Formula & Space group & System & Functional & Remark & Result \\
\hline
In4CuIr4 & Imm2 & - & r2SCAN & the magnetic order is undecided & total magnetic moment per atom 0.00 μB/atom \\
MoFe2O6 & Pbcn & - & r2SCAN+U & - & volume 10.7 Å3/atom \\
Cd2AuRh3Y2 & P-4m2 & - & r2SCAN+rVV10 & - & volume 18.3 Å3/atom \\
BiIn5Se & P3m1 & - & r2SCAN+rVV10 & - & volume 28.9 Å3/atom \\
K3SbTe4 & I-43m & - & r2SCAN+rVV10 & - & volume 37.5 Å3/atom \\
CuPt4Ru2Mn4Li & P4/mmm & - & r2SCAN & - & largest atomic magnetic moment 3.76 Bohr magnetons; μ_0M_s 0.00 T; modulus of the electron spin polarization P(EF) 0.00 %; ferromagnetic stabilization energy relative to the lowest competing magnetic order -244 meV per magnetic atom \\
Mg3B6C8 & P6_3 & - & HSE06 & - & calculated band gap 1.75 eV \\
Nb2YRb3O8 & P-3m1 & - & r2SCAN & - & total magnetic moment per atom 0.00 μB/atom \\
BeNa2O2 & Ibam & - & r2SCAN & - & calculated band gap 4.52 eV \\
Zn2Ga2O5 & P21 & - & r2SCAN & - & E_form -1.88 eV atom⁻¹ \\
Mn7Mg8Li31N28 & P1 & - & r2SCANh & - & volume 9.9 Å3/atom \\
Mn2CuO3 & C2/m & - & r2SCAN+U & - & bulk elastic modulus 132 GPa \\
Y2CrNiSi4 & Pmmn & (010) surface & r2SCAN & - & E_surf 1.45 J/m^2 \\
MnZnF4 & I4_1md & - & r2SCAN+U & - & E_form -2.77 eV atom⁻¹ \\
Ca3LaCo4N4 & P-42m & (111) surface & r2SCAN & - & E_surf 1.29 J/m^2 \\
ordered In1.5Ga0.5O3 & Ia-3 & - & HSE06 & - & calculated min. direct gap 2.83 eV \\